Calculated properties

Compound; Symmetry; Functional; Result; experimental value
cubic NaTaO3; Pm-3m; r2SCAN; "density ρ 6.82 g/cc; energy relative to the most stable decomposition products 26 meV atom⁻¹; atomization energy per atom 6.36 eV atom⁻¹"; NaTaO3 (perovskite type, Pnma): density = 7.119 g/cm³ (X-ray cell volume)
CuGaSe2; P2/m; rev-vdW-DF2; "density ρ 5.55 g/cc; energy relative to the most stable decomposition products 92 meV atom⁻¹"; CuGaSe2 (chalcopyrite, I-42d): density = 5.57 g/cm³ (X-ray density, X-ray diffraction)
LaPt; Pnma; r2SCAN; "density ρ 10.99 g/cc; energy relative to the most stable decomposition products -73 meV atom⁻¹; atomization energy per atom 6.07 eV atom⁻¹; D(E_F) 0.55 per eV per atom"; -
LiYMg6; P-43m; r2SCAN; "density ρ 2.10 g/cc; energy relative to the most stable decomposition products 69 meV atom⁻¹; atomization energy per atom 2.00 eV atom⁻¹; D(E_F) 0.50 per eV per atom"; -